LDA run on orthorhombic LiAgH2 in Pmn21 finished: v_t (polycrystal) = 2.261 km s⁻¹, elastic-constant Debye temperature T_D = 354.0 K